DFT results

Q: What does r2SCAN+rVV10 give for the reaction PH2* → PH* + H* (decomposition of an adsorbed fragment; the group's H moves to a surface Si atom that is two bonds from its site, and its P atom bonds to a surface Si atom that is two bonds from its site) at the two atoms of one dimer (Si-PH2 and Si-H) on otherwise clean Si (001)-2×1 surface with +3.0% in-plane lattice strain (lateral cell area of 2.51 nm²) (remark: a bare dimer is flat rather than buckled in some state; on this stretched face a flat dimer may be lower)?
A: The ΔZPE of the activation barrier, relative to the path's initial state is -0.11 eV.

Task: estimate the r2SCAN+rVV10 result for the etch step (*Ge)2SiF2 + HF(g) → (*Ge)SiF3 + *GeH (HF breaking the Si-Ge back bond; once the site has reacted with 1 F2) on Si0.5Ge0.5(100)-(2×1), with one F on each dimer atom (at a site where one Si atom starts bonded to F at 1.58, F at 1.59, Ge at 2.37, Ge at 2.37 Å, 1.22 nm² cell) (remark: one random arrangement of the alloy).
Answer: ΔE_ZPE for the barrier measured from the adsorbed state -0.12 eV, ΔZPE‡ (separated reactants → TS) -0.05 eV, zero-point correction to the adsorption energy before reaction 0.08 eV and ΔZPE of reaction (separated reactants → product) 0.03 eV